formula & symmetry & case & theory & remark & result \\
\hline
La on Hf's site in a stack of monoclinic HfO2(010) between W(110) electrodes & - & 10.5 Å from the electrode's outer plane at interface 1, in the monoclinic HfO2, at a site bonded to 7 O, 9.4×10¹³ per cm² & LAK & one site in one model; not checked against measurements & formation energy at the electrode Fermi level, referenced to dhcp La and hcp Hf 1.60 eV \\
an extra Ru atom in amorphous La2O3 & - & charge +3, mean over cells' lowest sites & r2SCAN & this method missed its lab check; a learned potential made the glass & shortest interatomic distance from Ru 1.99 Å \\
clean Ru(0001) & - & tricarbonyl(1,3-cyclohexadiene)ruthenium adsorbed on a full inhibitor layer of pyridine (bound by pyridine → pyridine*; 2.5 per nm²), cell footprint 1.57 nm², gas pressure set to 10 Pa & transition-state theory on r²SCAN+rVV10 & not checked against measurements; it binds more strongly between the inhibitors; with estimated vibrations & common logarithm of the fraction of sites occupied by the intact molecule at equilibrium at 250 °C, disregarding reactions -8.0 \\
PH3 adsorbed on hydroxylated monoclinic HfO2(-111), with 2.3 terminal OH and 2.3 bridging OH per nm² & - & coverage 0.76 per nm², intact & r²SCAN+rVV10 & - & surface deformation energy 0.10 eV; E$_{def}$(adsorbate) 0.04 eV; E$_{int}$ between the deformed adsorbate and surface -0.92 eV; E$_{c}$^nl contribution to E$_{ads}$ -0.20 eV; ΔZPE_ads 0.08 eV; maximum adsorbate vibrational wavenumber (harmonic approximation) 2479 1/cm \\
c-indium oxide & - & In-site B (B$_{In}$), 24d site, 6-fold O coordination, mean distance 2.19 Å & DD-RSH-CAM & - & lowest stable charge state 0.00 e \\
Pmmn Cu3Al(100) with one adsorbed F atom per cell & - & 92 Å² surface cell, with the a axis shorter than b & LAK + Boltzmann transport & the same calculation in r2SCAN missed its lab check on pure metals & fraction of drift momentum lost in surface scattering, 1 - p (0 if specular) 0.236; one surface's contribution to (ρ − ρ$_{0}$)d in a thick film, averaged over all current directions 4.16 μΩ cm nm; Δρ·d per surface, thick-film limit, I ∥ [001] 4.00 μΩ cm nm; Δρ·d per surface, thick-film limit, I ∥ [010] 4.33 μΩ cm nm; diffuse scattering cross-section per defect, σ$_{diff}$ 12.1 Å²; added resistivity × thickness versus the clean surface, scaled to one defect per nm² 2.15 μΩ cm nm \\
the gas-phase reaction Ru(tBu-amd)2(CO)2 → Ru(tBu-amd)2(CO) + CO & - & tBu-amd: N,N'-di-tert-butylacetamidinato & a collision-limit estimate on ωB97M(2)//PBE0-D3(BJ) & not checked against measurements & maximum possible log10 k∞ at 200 °C, k∞ in s⁻¹ -0.9; maximum possible log10 k∞ at 300 °C, k∞ in s⁻¹ 2.6; maximum possible log10 k∞ at 400 °C, k∞ in s⁻¹ 5.0 \\
[GeF$_{2}$(OH)$_{3}$]⁻ dissolved in water & - & five-coordinate TBP, S = 0 & ωB97M-V/SMD//B3LYP-D4 with no outer waters & - & smallest WBI between Ge and a bonded F atom 0.46; largest WBI among the Ge–F bonds 0.49; bond order between germanium and coordinated OH⁻ from Wiberg analysis 0.72 \\
Si(CH$_{3}$)$_{2}$ adsorbed on θ-CuAl$_{2}$(001) with Al termination & - & - & RPBE//rev-vdW-DF2 & the same calculation in rev-vdW-DF2 missed its lab check & formation energy referenced to gas-phase CH$_{4}$, SiH$_{4}$ and H$_{2}$ 0.67 eV \\
the gas-phase dissociative electron attachment e⁻ + MgH(vinyl) → Mg(vinyl)⁻ + H & - & - & CCSD(T)//ωB97X-D3(BJ) & not checked against measurements & thermochemical threshold E$_{th}$(0 K) 1.94 eV \\
gas-phase ion-pair dissociation e⁻ + TaCl(OH) → Ta(OH)⁺ + Cl⁻ + e⁻ & - & - & r²SCAN-D4//ωB97X-D3(BJ) & not checked against measurements; a ground state's spin is unsure & thermochemical threshold E$_{th}$(0 K) 8.53 eV \\
AlN (aluminum nitride) & - & Al-site As (As$_{Al}$), net charge -1, electron spin 1/2, roughly Cs local symmetry & DD-PBE0 on HSE06 geometries & this charge is never the stable one & summed spin population Σρ(Al) 0.14 electrons; summed spin population Σρ(As) 0.47 electrons; summed spin population Σρ(N) 0.39 electrons \\
HfZrO4 & Pc & Na migration by the interstitial mechanism, an ordered alloy, path: the lowest for long-range travel along one line, charge +1 & HSE06 & not checked against measurements & E$_{mig}$ 2.21 eV \\
low-density a-InGaZnO$_{4}$ model with ρ = 5.24 g·cm⁻³ & - & O atom (bonded to 1 Ga and 3 Zn; to 1 Ga and 2 Zn without the defect; 2.58 Å from the defect) at interstitial H (charge -1; as H on metal; nearest metals Zn at 1.6 Å, Zn at 1.7 Å, Ga at 2.7 Å, Zn at 3.1 Å and In at 3.1 Å) & r2SCAN & such values missed their lab check; a learned potential made the glass; usually not the lowest form at this charge; the sign means little, as η is near 1 & ¹⁷O quadrupolar coupling constant C_Q -2.43 MHz; asymmetry η$_{Q}$ of the quadrupole coupling tensor 0.93 \\
amorphous SiO$_{2}$ with 4.1 OH/nm² & - & (cyclopentadienyl)trimethoxohafnium adsorbed on a full inhibitor layer of (dimethylamino)trimethylsilane (bound by SiMe3(NMe2) + H* → SiC3H9* + C2H7N; 2.8 per nm²), cell footprint 1.45 nm², gas pressure set to 10 Pa & transition-state theory on r²SCAN+rVV10 & not checked against measurements; one patch of a glass that a learned potential made; the slab has a lower form; with estimated vibrations & common logarithm of the fraction of sites occupied by the intact molecule at equilibrium at 250 °C, disregarding reactions -8.2 \\
SnO2 (P42/mnm) with H on 2.08% of the O sites (1.1×10²¹ cm⁻³) & - & periodic array of neutral dopants, at the undoped r2SCAN lattice, no spin-orbit coupling & LAK on r²SCAN geometries & not checked against measurements & host-core-aligned shift of the valence band maximum (VBM) with doping -0.050 eV; Bloch spectral weight of the VB edge 95 %; VBM weight on H 0.0 %; doping-induced conduction band edge shift (aligned at the host cores) 0.198 eV; unfolded spectral weight of the conduction band minimum 94 %; H character of the CBM 1.9 % \\
amorphous In-Zn-O with In:Zn = 1:2 & - & O atom (bonded to 4 In; 3.02 Å from the defect) at an O vacancy holding one H (charge -1; as H on metal; the missing O was bonded to 1 In and 3 Zn; nearest metals In at 1.9 Å, Zn at 1.9 Å, Zn at 2.3 Å, Zn at 2.4 Å and Zn at 3.6 Å) & LAK on r²SCAN geometries & such values missed their lab check; a learned potential made the glass; it may ionize in a larger cell; metals trap two of the electrons, and in HSE06 such forms are almost never as stable as charge +1 & ¹⁷O quadrupolar coupling constant C_Q 1.69 MHz \\
δ-ZnCl$_{2}$ (100) slab & - & reaction Zn* + 2 Cl* + 2 HNMe2(g) → Zn vacancy + Zn(NMe2)2(g) + 2 HCl(g) at a top Zn atom (originally bonded to 4 Cl), 1.82 nm² supercell & rev-vdW-DF2//r²SCAN+rVV10 & r2SCAN+rVV10 missed its lab check on which materials etch & overall reaction energy per removed atom 4.58 eV \\
Pbcn ZrO$_{2}$ (111) slab in vacuum (2 cation layers) & - & indexed with a = 5.0 Å, b = 5.6 Å, c = 5.2 Å, no adsorbates & r²SCAN+rVV10 & not checked against measurements; the Pbcn crystal isn't quite a minimum; it may have no barrier to the lower form; only metastable & average bond length in cation layer 1 from the surface (averaged over both surfaces) 2.059 Å \\
the reaction AlFI* → AlF* + I* on Al/Ir-terminated IrAl(110) & - & - & RPBE//rev-vdW-DF2 & DFT didn't follow the whole path & reaction barrier measured from the adsorbed reactant 0.16 eV \\
isolated gold adatom on an unsupported 2H-MoSe$_{2}$ monolayer & - & - & dielectric-dependent range-separated hybrid r²SCAN & - & favoured charge state q for E$_{F}$ in the middle of the gap 0.00 e; maximum stable charge state 1 e; most negative stable charge state -1 e \\
gas-phase reaction Cl2 → 2 Cl & - & - & a collision-limit estimate on r²SCAN-D4//PBE0-D3(BJ) with Lindemann falloff & not checked against measurements & common logarithm of an upper bound to k in s⁻¹ at 300 °C, N$_{2}$ bath gas at 100 Pa -14.9 \\
cubic Al (aluminum) & Fm-3m & fully relaxed (001)[110] shear deformation & RPBE & - & shear force per unit deformed area at 1.4% shear strain 0.45 GPa; shear force per unit deformed area at 3.5% shear strain 1.11 GPa; shear force per unit deformed area at 7% shear strain 2.19 GPa; shear force per unit deformed area at 10.5% shear strain 3.16 GPa; shear force per unit deformed area at 14% shear strain 3.92 GPa; shear force per unit deformed area at 17.5% shear strain 4.47 GPa \\
amorphous In-Ga-Zn oxide (In:Ga:Zn = 5:1:6) & - & O atom (bonded to 3 In and 1 Zn; 2.56 Å from the defect) at an O vacancy holding two H (charge 0; as two H on metals; the missing O was bonded to 1 In, 1 Ga and 1 Zn; nearest metals Zn at 1.9 Å, Ga at 1.9 Å, In at 2.3 Å, Zn at 3.4 Å and Zn at 3.5 Å) & r2SCAN & not checked against measurements; a learned potential made the glass; with the core hole its sign may differ & initial-state O 1s core-level shift (CLS) from the mean O binding energy in the defect-free film 0.71 eV; initial-state O 1s core-level binding energy shift relative to the same atom in the defect-free structure 0.04 eV \\
ferroelectric orthorhombic (Pca2_1) Hf$_{0.5}$Zr$_{0.5}$O$_{2}$(001) sandwiched between short-circuited Si-terminated CoSi$_{2}$(001) electrodes & - & 12 cation layers thick, ordered alloy, fluorite-type CoSi$_{2}$ strained to match the film, abrupt interfaces, single domain, polarization referenced to cubic fluorite & r²SCAN+rVV10 & not checked against measurements & minimum in-plane principal strain applied to the electrode to match the film (positive for tension) -5.1 %; maximum principal strain of the electrode matched to the film (tensile positive) -1.2 % \\
SiCl4 adsorbed on GaAs(110), with one OH on each top Ga and one H on each top As & - & coverage 0.74 per nm², reacted: split into SiOHCl3 (with OH from the surface, unbound) and Cl (on Ga), 1 Si-Cl bond opened & rev-vdW-DF2//r²SCAN+rVV10 & not checked against measurements; the surface is metastable, as it has a lower form; other products may be lower & reaction energy for chemisorption from the gas, with reaction at the surface (negative = exothermic) -1.75 eV \\
orthorhombic LaMg$_{2}$Ni & Cmcm & r2SCAN-optimized geometry with lattice parameters a < c < b & PBEsol + Boltzmann transport with a constant relaxation time & the same calculation in r2SCAN missed its lab check on Hall coefficients for a constant mean free path; a component's sign depends on the scattering that is assumed; so anisotropic that a polycrystal's value can lie far from the mean & ordinary low-field Hall coefficient R$_{H}$ for B ∥ a at 295 K (negative for electrons) 8.26 ×10⁻¹⁰ m³/C; weak-field ordinary Hall coefficient at 295 K with the magnetic field along the b axis -1.41 ×10⁻¹⁰ m³/C; low-field ordinary Hall coefficient R$_{H}$ at 295 K for B ∥ c -7.78 ×10⁻¹⁰ m³/C; ordinary R$_{H}$ at 295 K (low-field limit, directional average, negative if electron-like) -0.309 ×10⁻¹⁰ m³/C \\
the gas-phase reaction Al(EtCp)Cl2 → AlCl2 + EtCp & - & - & a collision-limit estimate on PBE0-D3(BJ) with Lindemann falloff & not checked against measurements & common logarithm of an upper bound to k in s⁻¹ at 300 °C, N$_{2}$ bath gas at 100 Pa -9.9 \\
Ce(C$_{2}$H$_{4}$NO$_{2}$)(H$_{2}$O)$_{7}$²⁺ (aq) & - & tricapped trigonal prismatic, doublet, ligand bound by 2 carboxyl O; ligand, in any protonation state: glycinate & ωB97M-V/SMD//B3LYP-D4 with 12 explicit outer waters & - & total intrinsic atomic orbital (IAO) charge on the outer waters 0.37 e \\
gas-phase DEA reaction SnF$_{3}$I + e⁻ → SnF$_{2}$I + F⁻ & - & - & r²SCAN-D4//ωB97X-D3(BJ) & not checked against measurements & thermochemical threshold E$_{th}$(0 K) 1.17 eV \\
HCHO on a clean silicon (100) surface, p(2×2) reconstruction with asymmetric (buckled) dimers & - & molecular adsorbate, areal density 0.85 nm⁻² & rev-vdW-DF2//r²SCAN+rVV10 & the same calculation in r2SCAN+rVV10 missed its lab check & ΔE$_{ads}$ (negative means binding) -2.38 eV \\
gaseous MoO(NH2)⁺ & - & triplet, cation of: amidooxomolybdenum & ωB97X-D3(BJ) & - & internuclear separation R(Mo–O) 1.621 Å; internuclear separation R(Mo–N) 1.906 Å; angle N-Mo-O 123 deg \\